Simulation summary

When a two-dimensional (2D) nanosheet of AgBrCl is calculated with HSEsol (remark: doubtful: the run may have ended in a false, metastable or unconverged electronic or spin state), the work function is 6.98 eV.

When Ta substituting for Co in L10 CoPt [P4/mmm] (1 in 16) is calculated with DFT (PBEsol), the lattice constant a is 2.667 Å, the lattice constant c is 3.694 Å, the mean distance from the doped site to its 12 nearest neighbours is 2.682 Å and the change in volume per atom is 1.439 %.

We ran hybrid DFT (HSE06) on a W atom occupying a Mo lattice site in a sheet of Cu<sub>2</sub>MoSe<sub>4</sub> (1 of 4 replaced) and found that its electron affinity is 4.11 eV.

When Hg<sub>2</sub>Zn<sub>3</sub>CdS<sub>2</sub>Se<sub>4</sub> [P1] is calculated with SG4, the hole mass (harmonic mean over directions) is 0.136 m_e and the energy of mixing from HgZn2SSe2 and HgCd2SSe2 in the Cm structure is 2.334 meV/atom.

We ran DFT (r2SCAN) on Ba3P2S8 [P-3m1] and found that its lattice constant a is 6.674 Å, its lattice constant c is 8.713 Å, its density is 3.609 g/cm³, its mean distance to the nearest neighbour is 2.290 Å and its mean distance from P to its 4 nearest neighbours is 2.032 Å.

When Ag5Cu4 [P31m] is calculated with DFT (LDA), the density of states within about 0.2 eV of the Fermi level is 0.249 states/eV per atom.

When Rb<sub>2</sub>Mn<sub>3</sub>Se<sub>4</sub> [Ibam] is calculated with DFT (r2SCAN) (remark: not the ground state), the lattice constant a is 6.214 Å, the lattice constant b is 11.85 Å and the lattice constant c is 14.27 Å.

When a neutral Y monovacancy (site 2 of 5) in LaY<sub>14</sub>Zr [P4/mmm] (32 atoms per supercell) is calculated with DFT (r2SCAN), the mean outward shift of the defect site's first shell of neighbours is 0.027 Å and the largest shift of a host atom is 0.073 Å.

We ran hybrid DFT (HSE06) on a Rb atom occupying a Sr lattice site in SrH<sub>4</sub>N<sub>2</sub> [Fddd] (1 of 4 replaced) and found that its calculated widest gap near the Fermi level is 3.284 eV, its calculated gap between filled and empty levels is 0.000 eV and its largest spin moment on one atom is 0.136 μB.

When a neutral Sn-on-Au antisite (6-fold site) in Au7GaSn2Sb2 [I4/mmm] (24-atom cell, from the pure elements) is calculated with DFT (r2SCAN) (remark: doubtful), the formation energy is 0.55 eV.

When RuI3 [P-31m] is calculated with TM, the density of states within about 0.4 eV of the Fermi level is 0.969 states/eV per atom, the spin polarisation near the Fermi level is -33.81 % and the largest spin moment on one atom is 0.549 μB.

When Hg substituting for Au in Pd3AuZn4 [P4/mmm] (1 in 4) is calculated with DFT (LDA) (remark: doubtful: it includes the strain energy of another functional's geometry), the substitution energy is 0.42 eV.

We ran r2SCAN+D3(BJ) on a two-dimensional (2D) nanosheet of HfZrTiTe<sub>6</sub> [Cm] (1 ML) and found that its mean distance to the nearest neighbour is 2.830 Å, its height between the outermost atoms is 3.576 Å, its lattice constant a is 3.915 Å and its lattice constant b is 20.34 Å.

We ran DFT (r2SCAN) on the (010) surface of Mg5VO6 [C2/m] (9.0 Å film) (remark: doubtful) and found that its magnetic moment is 0.25 μB/atom.

We ran LAK on Sb substituting for Bi in Cs2AgBiBr6 [Fm-3m] (1 in 4) (remark: doubtful: it includes the strain energy of another functional's geometry) and found that its substitution energy is 0.59 eV.

When Fe7Ir [I4/mmm] is calculated with DFT (r2SCAN), the volume is 12.2 Å³/atom.

When AgCuTl<sub>2</sub>Cl<sub>6</sub>(100) [I4/mmm] (10.3 Å thin film) is calculated with DFT (LDA) (remark: doubtful: it includes the strain energy of another functional's geometry), the surface energy is 0.33 J/m2.

We ran PET-MAD-S 1.6 (machine-learned potential) on MgSnP [R-3m] and found that its volume is 26.4 Å³/atom.

When a Ru atom occupying a Fe lattice site (next to 7 Al and 3 Fe) in LaFe<sub>5</sub>Al<sub>7</sub> [C2] (1 of 10 replaced) is calculated with DFT (r2SCAN), the density of states within about 0.4 eV of the Fermi level is 0.496 states/eV per atom, the spin polarisation near the Fermi level is -28.12 %, the net spin moment of the cell is 21.02 μB and the largest spin moment on one atom is 2.821 μB.

We ran hybrid DFT (HSE06) on a B atom occupying a Si lattice site (site 3 of 4) in SiGe [R3] (1 of 24 replaced) (remark: doubtful: it includes the strain energy of another functional's geometry) and found that its substitution energy is 1.04 eV.

We ran DFT (PBEsol) on a Mg atom occupying a vanadium lattice site in NbVO<sub>5</sub> [Pnma] (1 of 4 replaced) and found that its substitution energy is 7.30 eV.

When GaAl<sub>3</sub>PSb<sub>3</sub>(11-20) [R3m] (4.2 Å thin film) is calculated with HSE03+SOC (remark: doubtful: this k-mesh is coarse for a metal), the ionization potential is 5.60 eV.

We ran optB88-vdW on δ-AuSn [P6<sub>3</sub>/mmc] and found that its density of states within about 0.4 eV of the Fermi level is 0.323 states/eV per atom.

When ScCu<sub>2</sub>Ga<sub>3</sub> [P6/mmm] is calculated with optB86b-vdW, the calculated band gap is 0.00 eV.

We ran mBEEF on a neutral Cl vacancy in KCdBiCl6 [P312] (27-atom cell) and found that its net spin moment of the cell is 1 μB and its largest spin moment on one atom is 0.448 μB.

When a Pt atom occupying a Be lattice site in wurtzite BeO [P6<sub>3</sub>mc] (1 of 18 replaced) is calculated with MGGAC, the net spin moment of the cell is 1.999 μB and the largest spin moment on one atom is 1.345 μB.

We ran DFT (r2SCAN) on neutral interstitial As in CaMg<sub>2</sub>PAs [P3m1] (30 atoms per supercell) and found that its calculated widest gap near the Fermi level is 0.932 eV and its calculated gap between filled and empty levels is 0.019 eV.

When La<sub>2</sub>Au<sub>2</sub>Cu<sub>3</sub>Pt [Cm] is calculated with DFT (r2SCAN), the volume is 19.7 Å³/atom.

When GaAl5P6 [R3] is calculated with r2SCAN+rVV10, the calculated widest gap near the Fermi level is 2.127 eV and the calculated gap between filled and empty levels is 2.127 eV.

We ran DFT (LDA) on a Fe atom occupying a vanadium lattice site in Y<sub>2</sub>V<sub>2</sub>O<sub>7</sub> [Fd-3m] (1 of 8 replaced) and found that its density of states within about 0.4 eV of the Fermi level is 0.496 states/eV per atom, its spin polarisation near the Fermi level is 53.07 %, its net spin moment of the cell is 9.232 μB and its largest spin moment on one atom is 3.038 μB.

When a neutral vanadium monovacancy (site 4 of 4) in V<sub>8</sub>GaC<sub>4</sub> [P-1] (26 atoms per supercell) is calculated with DFT (PBEsol), the density of states within about 0.4 eV of the Fermi level is 0.726 states/eV per atom.

When Cs2AgCoI2Cl4 [C2/m] is calculated with DFT (PBEsol), the calculated band gap is 0.56 eV.